Simulation summary

TiSn4Se10 (No. 164), neutral V_Sn defect (site 1 of 2), 45-atom supercell, referenced to the pure elements by PET-OMat-S (machine-learned potential) (remark: doubtful: it includes the strain energy of another functional's geometry) → formation energy E_f 4.34 eV
MgScZr (No. 107) by r2SCAN → theoretical energy gap 0.00 eV